clean (0001) surface of ruthenium, reaction [C2H5O]* + MoCl5 → Cl* + [C2H5O]MoCl4 at a full inhibitor layer of ethanol (bound by EtOH → C2H5O* + ½ H2; 5.7 per nm²), surface cell area 1.57 nm², p = 10 Pa by transition-state theory on optB88-vdW//r2SCAN+rVV10 (remark: not checked against measurements; a lower path may exist; from a constrained structure, not a true saddle; the products lie above the transition state; the top may be a constrained point on the way into the layer; with estimated vibrations) → decadic logarithm of the reaction probability per incident molecule at 400 °C -0.7
bare Mo(110), reaction MoCl5 → MoCl4* + Cl* at a full inhibitor layer of 2,2,6,6-tetramethyl-3,5-heptanedione (enol) (bound by Hthd → C11H19O2* + ½ H2; 1.3 per nm²), 1.54 nm² cell, gas at 10 Pa by transition-state theory on optB88-vdW//r2SCAN+rVV10 (remark: not checked against measurements; an upper limit; with estimated vibrations) → decadic logarithm of the reaction probability per incident molecule at 400 °C 0.0
formation of GeCl₃SiClF₂ from GeCl₄ and SiF₂ via gas-phase insertion by transition-state theory with Eckart tunneling on ωB97M-V//ωB97X-D3(BJ) (remark: this method missed its lab check on rates; may be far slower at low pressure) → log10 of the ratio of reaction rate to collision rate at 100 °C in the high-pressure limit -12.9, log10 of the ratio of reaction rate to collision rate at 200 °C in the high-pressure limit -11.2, log10 of the ratio of reaction rate to collision rate at 300 °C in the high-pressure limit -10.1, log10 of the ratio of reaction rate to collision rate at 400 °C in the high-pressure limit -9.3
the gas-phase reaction SiCl3(CH2CH2CH3) + Si(OCH3)(OSiH3)3 → Si(OSiH3)3(OSiCl2(CH2CH2CH3)) + CH3Cl, second reactant: a molecular model of a methoxy group; surface modeled: silica by transition-state theory with Eckart tunneling on ωB97M-V//ωB97X-D3(BJ) (remark: not checked against measurements) → log10 of the ratio of reaction rate to collision rate at 100 °C in the high-pressure limit -39.8, log10 of the ratio of reaction rate to collision rate at 200 °C in the high-pressure limit -33.1, log10 of the ratio of reaction rate to collision rate at 300 °C in the high-pressure limit -28.6, log10 of the ratio of reaction rate to collision rate at 400 °C in the high-pressure limit -25.5
NiSi(010) (bare, space group Pnma, shortest axis b), reaction MoCl5 → MoCl4* + Cl*, surface cell area 1.13 nm², p = 10 Pa by transition-state theory on r2SCAN+rVV10 (remark: this method missed its lab check on sticking probabilities; an upper limit; no saddle was found; the slab has a lower form) → decadic logarithm of the reaction probability per incident molecule at 250 °C 0.0
amorphous Al2O3 with 7.2 OH per nm², reaction [C2H3O2]* + Mo(C6H6)2 → [C2H3O2]Mo(C6H6)* + C6H6 at a full inhibitor layer of acetic acid (bound by AcOH + OH* → C2H3O2* + H2O; 5.4 per nm²), less one molecule per cell,, 1.11 nm² cell, gas at 10 Pa by transition-state theory on r2SCAN+rVV10 (remark: not checked against measurements; a lower path may exist; a structure isn't fully relaxed; from a constrained structure, not a true saddle; one patch of a glass that a learned potential made; the constraint may raise the top; the reference layer relaxed to a lower form; the slab has a lower form; the true top may be higher; with estimated vibrations) → decadic logarithm of the reaction probability per incident molecule at 250 °C -22.3
gas-phase reaction between MoOCl₃ and NH₃ yielding the addition product Mo(NH₂)(OH)Cl₃ by transition-state theory with Eckart tunneling on ωB97M-V//ωB97X-D3(BJ) (remark: not checked against measurements; may be far slower at low pressure; the pair may be trapped as a complex) → log10 of the ratio of reaction rate to collision rate at 100 °C in the high-pressure limit -18.9, log10 of the ratio of reaction rate to collision rate at 200 °C in the high-pressure limit -16.2, log10 of the ratio of reaction rate to collision rate at 300 °C in the high-pressure limit -14.3, log10 of the ratio of reaction rate to collision rate at 400 °C in the high-pressure limit -12.9
bare Co(0001), reaction [C5H14NSi]* + MoO2Cl2 → Cl* + [C5H14NSi]MoO2Cl* at a full inhibitor layer of (dimethylamino)trimethylsilane (bound by SiMe3(NMe2) → SiC5H14N* + ½ H2; 2.0 per nm²), 1.47 nm² cell, gas at 10 Pa by transition-state theory on optB88-vdW//r2SCAN+rVV10 (remark: not checked against measurements; an upper limit; with estimated vibrations) → decadic logarithm of the reaction probability per incident molecule at 400 °C 0.0
amorphous Si₃N₄ with 4.3 NH₂ and 4.3 NH per 100 Å² of surface, reaction N-H* + MoCl5 → N-MoCl4* + HCl at a full inhibitor layer of 2,2,6,6-tetramethyl-3,5-heptanedione (enol) (bound by Hthd + NH2* → C11H19O2* + NH3; 1.7 per nm²), surface cell area 1.16 nm², p = 10 Pa by transition-state theory on rev-vdW-DF2//r2SCAN+rVV10 (remark: not checked against measurements; a higher saddle may lie on the way; from a constrained structure, not a true saddle; its edge-sharing tetrahedra may be unusually reactive; one patch of a glass that a learned potential made; the slab has a lower form; with estimated vibrations) → decadic logarithm of the reaction probability per incident molecule at 400 °C -15.3
gas-phase silylation Cu(iPr-amd) + SiH4 → Cu(SiH3) + HiPr-amd, HiPr-amd: N,N'-diisopropylacetamidine, iPr-amd: N,N'-diisopropylacetamidinate by transition-state theory with Eckart tunneling on ωB97M-V//ωB97X-D3(BJ) (remark: not checked against measurements; the pair may be trapped as a complex) → log10 of the ratio of reaction rate to collision rate at 100 °C in the high-pressure limit -4.8, log10 of the ratio of reaction rate to collision rate at 200 °C in the high-pressure limit -4.7, log10 of the ratio of reaction rate to collision rate at 300 °C in the high-pressure limit -4.7, log10 of the ratio of reaction rate to collision rate at 400 °C in the high-pressure limit -4.6
gas-phase reaction Hf(CH3O)3Cp + SiH3OH → Hf(OSiH3)(CH3O)2Cp + CH3OH, second reactant: a molecular model of a lone silanol, in its smallest model; surface modeled: silica by transition-state theory with Eckart tunneling on ωB97M-V//ωB97X-D3(BJ) (remark: not checked against measurements; overstated, as the saddle lies below the reactants) → log10 of the ratio of reaction rate to collision rate at 100 °C in the high-pressure limit -3.1, log10 of the ratio of reaction rate to collision rate at 200 °C in the high-pressure limit -3.9, log10 of the ratio of reaction rate to collision rate at 300 °C in the high-pressure limit -4.3, log10 of the ratio of reaction rate to collision rate at 400 °C in the high-pressure limit -4.6
amorphous HfO₂ with 6.7 OH/nm², reaction O-H* + ZrCp(NMe2)3 → O-Zr(C5H5)(NMe2)2* + HNMe2 (ZrCp(NMe2)3 = (cyclopentadienyl)tris(dimethylamido)zirconium), surface cell area 1.19 nm², p = 10 Pa by transition-state theory on r2SCAN+rVV10 (remark: this method missed its lab check on sticking probabilities; an upper limit; no saddle was found; one patch of a glass that a learned potential made) → decadic logarithm of the reaction probability per incident molecule at 250 °C 0.0
gas-phase protolysis IrCp(CO)2 + HCOOH → Ir(HCOO)(CO)2 + CpH by transition-state theory with Eckart tunneling on ωB97M-V//ωB97X-D3(BJ) (remark: this method missed its lab check on rates; part of the path wasn't followed, so the barrier may be higher) → log10 of the ratio of reaction rate to collision rate at 100 °C in the high-pressure limit -19.1, log10 of the ratio of reaction rate to collision rate at 200 °C in the high-pressure limit -16.4, log10 of the ratio of reaction rate to collision rate at 300 °C in the high-pressure limit -14.6, log10 of the ratio of reaction rate to collision rate at 400 °C in the high-pressure limit -13.2
formation of CH₃SiH(CH₃)SiH₃ from SiH₂(CH₃)₂ and SiH₂ via gas-phase insertion by transition-state theory with Eckart tunneling on ωB97M-V//ωB97X-D3(BJ) (remark: this method missed its lab check on rates; in ωB97M-V at 300 °C it's limited by collisions, so only an upper bound; a lower saddle may exist; overstated, as the saddle lies below the reactants; may be far slower at low pressure) → log10 of the ratio of reaction rate to collision rate at 100 °C in the high-pressure limit 0.0, log10 of the ratio of reaction rate to collision rate at 200 °C in the high-pressure limit 0.0, log10 of the ratio of reaction rate to collision rate at 300 °C in the high-pressure limit -0.1, log10 of the ratio of reaction rate to collision rate at 400 °C in the high-pressure limit -0.3
bare TiN(100), reaction Mo(C6H6)2 → C12H11Mo* + H* (by C-H scission, on the surface's metal atoms) at a full inhibitor layer of butanethiol (bound by BuSH → C4H9S* + ½ H2; 5.6 per nm²), less one molecule per cell,, 1.78 nm² cell, gas at 10 Pa by transition-state theory on r2SCAN+rVV10 (remark: not checked against measurements; a structure isn't fully relaxed; no saddle was found; the inhibitors move aside, over an unknown barrier; the products lie above the transition state; the reference layer relaxed to a lower form; with estimated vibrations) → decadic logarithm of the reaction probability per incident molecule at 250 °C -32.1
gas-phase oxygen atom transfer (OAT) reaction of MoOCl₄ with CO forming MoCl₄ and CO₂ by transition-state theory with Eckart tunneling on ωB97M-V//ωB97X-D3(BJ) (remark: this method missed its lab check on rates; needs a change of spin, so may be far slower; a far lower saddle may exist) → log10 of the per-collision reaction probability for the singlet pathway at 100 °C in the high-pressure limit -27.8, log10 of the per-collision reaction probability for the singlet pathway at 200 °C in the high-pressure limit -22.9, log10 of the per-collision reaction probability for the singlet pathway at 300 °C in the high-pressure limit -19.7, log10 of the per-collision reaction probability for the singlet pathway at 400 °C in the high-pressure limit -17.4
gas-phase reaction WCl5 + Si(OCH3)(OSiH3)3 → W(CH3O)Cl4 + SiCl(OSiH3)3, second reactant: a molecular model of a methoxy group; surface modeled: silica by transition-state theory with Eckart tunneling on ωB97M-V//ωB97X-D3(BJ) (remark: not checked against measurements; strong spin-orbit coupling is left out) → log10 of the ratio of reaction rate to collision rate at 100 °C in the high-pressure limit -11.0, log10 of the ratio of reaction rate to collision rate at 200 °C in the high-pressure limit -10.4, log10 of the ratio of reaction rate to collision rate at 300 °C in the high-pressure limit -9.9, log10 of the ratio of reaction rate to collision rate at 400 °C in the high-pressure limit -9.6
MoF₄ + CH₃F abstraction channel of the gas-phase MoF₅ + CH₃ reaction by transition-state theory with Eckart tunneling on ωB97M-V//ωB97X-D3(BJ) (remark: not checked against measurements) → log10 of the ratio of reaction rate to collision rate at 100 °C in the high-pressure limit -8.7, log10 of the ratio of reaction rate to collision rate at 200 °C in the high-pressure limit -7.6, log10 of the ratio of reaction rate to collision rate at 300 °C in the high-pressure limit -6.9, log10 of the ratio of reaction rate to collision rate at 400 °C in the high-pressure limit -6.3
the gas-phase protolysis Ir(EtCp)(cod) + CH3OH → Ir(CH3O)(cod) + EtCpH, EtCpH: 1-ethylcyclopentadiene, cod: 1,5-cyclooctadiene by transition-state theory with Eckart tunneling on ωB97M-V//ωB97X-D3(BJ) (remark: this method missed its lab check on rates; in ωB97M-V at 300 °C it's limited by the products' separation, so only an upper bound; part of the path wasn't followed, so the barrier may be higher) → log10 of the ratio of reaction rate to collision rate at 100 °C in the high-pressure limit -26.1, log10 of the ratio of reaction rate to collision rate at 200 °C in the high-pressure limit -20.2, log10 of the ratio of reaction rate to collision rate at 300 °C in the high-pressure limit -16.7, log10 of the ratio of reaction rate to collision rate at 400 °C in the high-pressure limit -14.8
the gas-phase oxidative addition Rh(acac) + CH3OH → RhH(CH3O)(acac), acac: acetylacetonate by transition-state theory with Eckart tunneling on ωB97M-V//ωB97X-D3(BJ) (remark: this method missed its lab check on rates; a ground state's spin is unsure; needs a change of spin, so may be far slower; may be far slower at low pressure) → log10 of the per-collision reaction probability for the singlet pathway at 100 °C in the high-pressure limit -6.3, log10 of the per-collision reaction probability for the singlet pathway at 200 °C in the high-pressure limit -6.3, log10 of the per-collision reaction probability for the singlet pathway at 300 °C in the high-pressure limit -6.3, log10 of the per-collision reaction probability for the singlet pathway at 400 °C in the high-pressure limit -6.2
gas-phase reaction Hf(CH3O)(MeCp)2(CH3) + Si(NH2)4 → Hf(MeCp)2(CH3)(NH2) + Si(NH2)3(OCH3), second reactant: a molecular model of an amino group; surface modeled: silicon nitride by transition-state theory with Eckart tunneling on ωB97M-V//ωB97X-D3(BJ) (remark: not checked against measurements) → log10 of the ratio of reaction rate to collision rate at 100 °C in the high-pressure limit -12.3, log10 of the ratio of reaction rate to collision rate at 200 °C in the high-pressure limit -11.2, log10 of the ratio of reaction rate to collision rate at 300 °C in the high-pressure limit -10.5, log10 of the ratio of reaction rate to collision rate at 400 °C in the high-pressure limit -10.0
reaction MoCl₄(g) + SiHCl₃(g) → Mo(SiCl₃)Cl₃(g) + HCl(g) by transition-state theory with Eckart tunneling on ωB97M-V//ωB97X-D3(BJ) (ωB97X-V for some structures) (remark: not checked against measurements) → log10 of the ratio of reaction rate to collision rate at 100 °C in the high-pressure limit -27.2, log10 of the ratio of reaction rate to collision rate at 200 °C in the high-pressure limit -22.5, log10 of the ratio of reaction rate to collision rate at 300 °C in the high-pressure limit -19.4, log10 of the ratio of reaction rate to collision rate at 400 °C in the high-pressure limit -17.3
gas-phase oxygen transfer Ir(C2H4)Cp + N2O → IrO(C2H4)Cp + N2 by transition-state theory with Eckart tunneling on ωB97M-V//ωB97X-D3(BJ) (remark: this method missed its lab check on rates; spin-contaminated) → log10 of the ratio of reaction rate to collision rate at 100 °C in the high-pressure limit -9.7, log10 of the ratio of reaction rate to collision rate at 200 °C in the high-pressure limit -8.7, log10 of the ratio of reaction rate to collision rate at 300 °C in the high-pressure limit -8.0, log10 of the ratio of reaction rate to collision rate at 400 °C in the high-pressure limit -7.4
gas-phase reaction HfCp2Cl2 + HOSiH2OSiH2OH → Hf(OSiH2OSiH2OH)Cp2Cl + HCl, second reactant: a molecular model of a pair of neighbouring silanols; surface modeled: silica by transition-state theory with Eckart tunneling on ωB97M-V//ωB97X-D3(BJ) (remark: not checked against measurements; a proton relay through the neighboring OH wasn't searched, and can be far lower; a lower saddle may exist; overstated, as the saddle lies below the reactants) → log10 of the ratio of reaction rate to collision rate at 100 °C in the high-pressure limit -6.2, log10 of the ratio of reaction rate to collision rate at 200 °C in the high-pressure limit -6.6, log10 of the ratio of reaction rate to collision rate at 300 °C in the high-pressure limit -6.9, log10 of the ratio of reaction rate to collision rate at 400 °C in the high-pressure limit -7.1